Calculated properties

low-density a-InGaZnO₄ model with ρ = 5.53 g·cm⁻³, O atom (bonded to 2 Ga and 1 Zn; 3.79 Å from the defect) at interstitial H (charge +1; as a hydroxyl; nearest metals Zn at 2.4 Å, Ga at 2.6 Å, Ga at 2.6 Å, In at 3.1 Å and Zn at 3.2 Å) | LAK on r2SCAN geometries (remark: such values missed their lab check; a learned potential made the glass) | C_Q(¹⁷O): -4.08 MHz